r2SCAN gives polar o-HfO2 with 6.25% of the cations replaced by Si ((001) layer strained biaxially by -3%, random alloy modelled by a single Hf30Si2O64 SQS, no domain walls, long axis as 1 and polarization direction as 3, fluorite taken as the nonpolar reference) (remark: not checked against measurements; functionals disagree widely) a piezoelectric constant e33 of 0.26 C/m2.
PBEsol gives a single Cu atom adsorbed on the (20-1) surface (Al/Cu termination) of C2/m-structured CuAl (ideal cut, cell with β = 125°) (remark: the same calculation in r2SCAN missed its lab check on pure metals' adatoms; a lower form of the defect may exist; another, rearranged cut of this plane is lower; this ideal face wouldn't be stable in equilibrium) an activation energy for migration along [0-10] of 1.08 eV and an activation energy Q for [0-10] diffusion, formation plus migration, at exact stoichiometry and 300 °C of 1.31 eV.
r²SCAN+rVV10 predicts that the Al_Mo defect in rhombohedral MoS2 has an aluminum Bader net charge at a total defect charge of -2 of 2.38 e and an aluminum Bader net charge at a total defect charge of -3 of 2.39 e.
PBE0-D3(BJ) gives gaseous IrCp(CO)(NH3) a magnitude of the dipole moment of 4.96 D, a HOMO eigenvalue of -4.62 eV, a theoretical energy difference between the LUMO and the HOMO of 3.67 eV, a ZPE of 346.9 kJ/mol, a standard molar entropy at 298 K of 413 J/(mol K) and a harmonic wavenumber of the strongest infrared band of 2019 1/cm.
rev-vdW-DF2//r²SCAN+rVV10 predicts that the reaction O-H* + Hf(NMe2)4 → O-Hf(NMe2)3* + HNMe2 (Hf(NMe2)4 = tetrakis(dimethylamido)hafnium) at a full inhibitor layer of aniline (bound by aniline + OH* → C6H6N* + H2O; 4.2 per nm²), less one molecule per cell, on amorphous HfO2 surface with an OH density of 6.7 nm⁻² (1.19 nm² surface unit cell) (remark: not checked against measurements; a surface atom is drawn up, over an unknown barrier; one patch of a glass that a learned potential made) has an energy of the adsorbed products relative to the separated reactants of -0.52 eV and an E(separated products) − E(separated reactants) of -0.10 eV.
r²SCAN+rVV10 gives the reaction SiH4(g) + H* → SiH3* + H2(g) (exchange with a surface group; the molecule's Si atom gives one of its own H atoms to the leaving group, and takes the surface's) at a surface Si atom on H/Si(001)-(2×1) with ε∥ = +1.5% (surface cell area 2.44 nm²) a zero-point vibrational contribution to the activation energy out of the adsorbed precursor state of -0.12 eV, a zero-point correction to E_TS, with the separated reactants as the zero of energy of -0.08 eV, a zero-point correction to E_ads before reaction of 0.04 eV and a zero-point energy correction to the reaction energy from the separated reactants to the separated products of -0.10 eV.
DD-r²SCAN predicts that Ru on Zr's site in monoclinic ZrO2 [P21/c] (net spin 1 μB at charge -1 and 0 μB at charge -2) has an offset ΔQ of the potential energy curve minima for charge states -1 and -2 of 1.82 amu^½ Å and a largest atomic displacement between the -1 and -2 charge states of 0.15 Å.
HSE06 on r²SCAN+rVV10 geometries gives zinc blende Al0.83Sc0.17N with Ga on 8.33% of the cation sites (stress-free, one quasi-random Al36Sc8Ga4N48 cell) (remark: this method missed its lab check) a theoretical band gap (counting any defect levels) of 4.32 eV.
ωB97M-V//r²SCAN+rVV10 predicts that the ligand transfer F* + SiCl2(CH3)2 → Cl* + SiFCl(CH3)2, which hands Cl to a top Hf atom (originally bonded to 6 F) on amorphous HfF4 (1.39 nm² cell) (remark: r2SCAN+rVV10 missed its lab check on barriers; one site of one small amorphous model) has a barrier height measured from the adsorbed state of 0.63 eV, a transition state energy with respect to the separated reactants of -0.13 eV, a reverse activation barrier relative to the adsorbed products of 0.93 eV and an overall barrier including desorption (largest rise from any state to a later one) of 0.78 eV.
r2SCAN gives a Ga atom (bonded to 4 O at 1.83 to 1.90 Å) in low-density amorphous structure of InGaZnO4 at 5.24 grams per cubic centimetre (sample 1, generated by quenching, no defect introduced) (remark: such values missed their lab check; a learned potential made the glass) a ⁷¹Ga quadrupolar coupling constant C_Q of 14.1 MHz and an asymmetry parameter of the nuclear quadrupole interaction of 0.60.
HSE06 (relaxed in HSE06) gives H interstitial in amorphous Ga-Zn-O (Ga:Zn = 1:2) (site-averaged) (remark: a learned potential made the glass; not checked against measurements; the RPA puts such levels lower in energy) a charge transition level ε(+1/-1) below the CBM with the -1 state restricted to the hydride of -0.42 eV.
LDA on r²SCAN+rVV10 geometries predicts that a shorted capacitor of polar (Pca21) HfO2 (001) between Au(111) electrodes (8 cation planes thick, fcc Au strained to fit the film, abrupt single-domain model, polarization counted from cubic fluorite) (remark: the same calculation in HSE06 missed its lab check; an electrode reconstructed) has an n-type Schottky barrier with polarisation pointing away from the interface of 2.75 eV, an electron injection barrier at the electrode to which the polarization points of 2.72 eV, a Φ_p (P pointing away from the interface) of 1.60 eV and a hole barrier height for polarization directed toward the interface of 1.63 eV.
r²SCAN+rVV10 predicts that polar orthorhombic (Pca21) ZrO2 with Sr on 3.12% of the cation sites and compensating vacancies on 1.56% of the O sites (Zr31SrO63 SQS (one configuration), (111) film strained biaxially by -1%, collective polarization reversal, anions crossing the cation planes, Pbcm-mediated) (remark: this method missed its lab check; real films switch at far lower fields) has an intrinsic coercive field for forward switching, from the steepest slope of the energy path of 15.1 MV/cm and a backward-switching intrinsic E_c, from the steepest gradient of the energy–polarization path of 14.5 MV/cm.
PBEsol gives LaAlO3 in its perovskite form ((110) film at -2% biaxial strain, space group Imma, pseudocubic axes a ≤ b, single domain at 0 K and fixed strain) (remark: not checked against measurements) a mean static relative permittivity of 23.5, a static dielectric constant ε_s normal to the film plane of 24.1, a static dielectric constant along a of 24.1, a static κ along the b axis of 24.1 and a static relative permittivity along the c axis of 22.3.
ωB97M-V//ωB97X-D3(BJ) gives SiCl4 + CH3CH(CH3)OH → SiCl3OCH(CH3)2 + HCl (gas-phase protonolysis) an Eckart tunneling correction factor for the highest transition state at 100 °C of 1, an Eckart tunneling correction factor for the highest transition state at 200 °C of 1, an Eckart tunneling correction factor for the highest transition state at 300 °C of 1 and an Eckart tunneling correction factor for the highest transition state at 400 °C of 1.
r²SCAN+rVV10 gives polar orthorhombic (Pca21) HfO2 with Al on 6.25% of the cation sites and Nb on 6.25% of the cation sites (zero stress, single Hf28Al2Nb2O64 SQS, single domain, axis 1 ∥ long axis, axis 3 ∥ P (fluorite reference)) (remark: not checked against measurements) a d33 piezoelectric coefficient of -1.9 pm/V, a d31 piezoelectric coefficient of -5.9 pm/V, a d32 piezoelectric coefficient of -1.8 pm/V, a d15 piezoelectric coefficient of -4.9 pm/V, a d24 piezoelectric coefficient of 7.5 pm/V and a thin-film piezoelectric coefficient d33,f along c, substrate-clamped of -3.90 pm/V.